DFT results

isolated slab with 5 metal-atom layers built from bulk P21/c ZrO2 in the (-111) orientation, adsorbate density 5 H2O/44 Å² on each face / r2SCAN on r2SCAN+rVV10 geometries (remark: the same calculation in r2SCAN+rVV10 missed its lab check) / surface energy (mean of both faces, relative to the crystal and free H2O at 0 K) -0.7 J/m2 / energy change from the bare film (per H2O taken up, negative if favorable) -1.011 eV
freestanding (111)-oriented nonpolar Pbcn HfO2 thin film with a thickness of 5 cation layers, Miller indices referred to a 4.9 × 5.7 × 5.2 Å cell, 4 H2O adsorbed per 48 Å² surface cell on each side / LDA on r2SCAN+rVV10 geometries (remark: the same calculation in r2SCAN+rVV10 missed its lab check) / surface energy (mean of both faces, relative to the crystal and free H2O at 0 K) -0.7 J/m2 / energy change from the bare film (per H2O taken up, negative if favorable) -1.718 eV
polar o-phase (Pca21) Hf0.5Zr0.5O2 (110) film with 8 layers of metal ions and vacuum on both sides, +3% in-plane biaxial strain, no adsorbates, polar axis along [001], Hf and Zr on alternating planes / PBEsol on r2SCAN+rVV10 geometries (remark: not checked against measurements) / surface energy (mean of both faces, relative to the equally strained crystal) 1.4 J/m2 / energy relative to the bulk monoclinic (P21/c) phase without strain 577.7 meV per cation / energy of the equally strained crystal that it was cut from relative to the bulk monoclinic (P21/c) phase without strain 135.8 meV per cation / magnitude of the difference between its faces' vacuum levels 0.00 eV